{"formula": "ordered Hg₀.₂Zn₀.₈S₀.₆Te₀.₄", "sg": "R3m, rhombohedral", "xc": "GGA-PBEsol", "bulk modulus [GPa]": 60}
{"formula": "FeCo₃Ga₄", "sg": "P4/mmm, tetragonal", "xc": "PET-OMat-S (machine-learned potential)", "bulk modulus [GPa]": 174}
{"formula": "ScHfAu₄", "sg": "P4/mmm, tetragonal", "xc": "GGA-PBEsol", "bulk modulus [GPa]": 159}
{"formula": "Li₄CaSc₃", "sg": "Cmmm, orthorhombic", "xc": "r²SCAN", "bulk modulus [GPa]": 30}
{"formula": "Ti₅Co₆Cu", "sg": "Immm, orthorhombic", "xc": "EAM (force field)", "remark": "doubtful: it relaxed to a cell whose proportions differ from the given one's by over 8%", "bulk modulus [GPa]": 141}
{"formula": "Sc₃PtZn₃Si₂", "sg": "P-62m, hexagonal", "xc": "GGA-PBEsol", "bulk modulus [GPa]": 116}
{"formula": "BaZnGe3", "sg": "I4mm", "xc": "PET-OMat-S (machine-learned potential)", "bulk modulus [GPa]": 49}
{"formula": "Mn₄FePtNi₄", "sg": "P4/m, tetragonal", "xc": "r²SCAN", "bulk modulus [GPa]": 161}
{"formula": "MnCo3Ni4Al8", "sg": "I4/mmm", "xc": "MACE-MPA-0 (machine-learned potential)", "bulk modulus [GPa]": 164}
{"formula": "Ru5Co3", "sg": "P3m1", "xc": "PET-OMat-S (machine-learned potential)", "bulk modulus [GPa]": 240}
{"formula": "Ba₂ScTiO₆", "sg": "Fm-3m, cubic", "xc": "GGA-PBEsol", "bulk modulus [GPa]": 151}
{"formula": "MgLaYAl", "sg": "F-43m, cubic", "xc": "GGA-PBEsol", "bulk modulus [GPa]": 51}
{"formula": "ZnSnSbBi", "sg": "R3m, rhombohedral", "xc": "MACE-MPA-0 (machine-learned potential)", "bulk modulus [GPa]": 37}
{"formula": "Ir₄BiAs₃S₄", "sg": "R3, rhombohedral", "xc": "PET-OMAD-S (machine-learned potential)", "bulk modulus [GPa]": 158}
{"formula": "Rh₄NiPdZn₆", "sg": "I4/mmm, tetragonal", "xc": "MACE-MPA-0 (machine-learned potential)", "bulk modulus [GPa]": 150}
{"formula": "RhBiS₂", "sg": "R-3m, rhombohedral", "xc": "HSE", "bulk modulus [GPa]": 96}